Computed values

Calculations on AlFe$_{2}$Zr$_{2}$ (space group Cmmm, No. 65) with r2SCAN yield a N(E$_{F}$) of 0.55 per eV per atom. With r2SCAN, we obtain for Cu$_{3}$CaP$_{2}$ (space group C2/m, No. 12) a N(E$_{F}$) of 0.17 per eV per atom. With r2SCAN, we obtain for Ti3Al2O (space group P4132) a N(E$_{F}$) of 0.37 per eV per atom. With r2SCAN, we obtain for CrTi$_{5}$ (space group Cmmm, No. 65) a N(E$_{F}$) of 0.84 per eV per atom. With r2SCAN, we obtain for Yb$_{4}$As$_{4}$O$_{11}$ (space group P1, No. 1) a N(E$_{F}$) of 0.65 per eV per atom. Calculations on Ga$_{3}$Ta$_{5}$ (space group I4/mcm, No. 140) with r2SCAN yield a N(E$_{F}$) of 0.54 per eV per atom. Calculations on ordered ZnGa$_{1.5}$Al$_{3.5}$ (space group P2/m, No. 10) with r2SCAN yield a N(E$_{F}$) of 0.33 per eV per atom. Calculations on Au$_{2}$Pd$_{7}$ (space group P-31m, No. 162) with r2SCAN yield a N(E$_{F}$) of 1.09 per eV per atom. Calculations on Ba$_{6}$AsSe$_{2}$Br$_{3}$ (space group C2/m, No. 12) with r2SCAN+rVV10 yield a N(E$_{F}$) of 0.34 per eV per atom. With r2SCAN, we obtain for Sn$_{6}$EuNa$_{8}$ (space group P2$_{1}$/m, No. 11) a N(E$_{F}$) of 0.17 per eV per atom. Calculations on GaIr$_{5}$Mg$_{2}$Si$_{2}$ (space group P4/mbm, No. 127) with r2SCAN yield a N(E$_{F}$) of 0.30 per eV per atom. With r2SCAN, we obtain for Au$_{2}$PdSc$_{8}$ (space group C2/m, No. 12) a N(E$_{F}$) of 0.44 per eV per atom. Calculations on PdNiZr$_{2}$ (space group Amm2, No. 38) with r2SCAN yield a N(E$_{F}$) of 0.53 per eV per atom. Calculations on Ba2Pd7In12 (space group P-6) with r2SCAN yield a N(E$_{F}$) of 0.37 per eV per atom. Calculations on Zn$_{11}$CuNb (space group C2/m, No. 12) with r2SCAN yield a N(E$_{F}$) of 0.24 per eV per atom. Calculations on RhGe2Te2Se2 (space group C2/m) with r2SCAN+rVV10 yield a N(E$_{F}$) of 0.32 per eV per atom. Calculations on PdCu2AgAu (space group C2/m) with r2SCAN yield a N(E$_{F}$) of 0.29 per eV per atom. With r2SCAN, we obtain for ordered LaPdAs$_{0.5}$P$_{0.5}$ (space group P-6m2, No. 187) a N(E$_{F}$) of 0.14 per eV per atom. With r2SCAN, we obtain for Zn$_{11}$Ba$_{3}$ (space group Immm, No. 71) a N(E$_{F}$) of 0.49 per eV per atom. With r2SCAN, we obtain for Ni$_{3}$Ge (space group Fm-3m, No. 225) a N(E$_{F}$) of 0.66 per eV per atom. Calculations on CsCl-type ZnLu with r2SCAN yield a N(E$_{F}$) of 0.63 per eV per atom. With r2SCAN, we obtain for Sn$_{4}$CuIr$_{3}$Ca$_{2}$ (space group P-4m2, No. 115) a N(E$_{F}$) of 0.56 per eV per atom. With r2SCAN, we obtain for Zn$_{4}$Mn (space group C2/m, No. 12) a N(E$_{F}$) of 0.31 per eV per atom. Calculations on Ta$_{3}$SbS$_{8}$ (space group P6$_{3}$mc, No. 186) with r2SCAN yield a N(E$_{F}$) of 0.31 per eV per atom.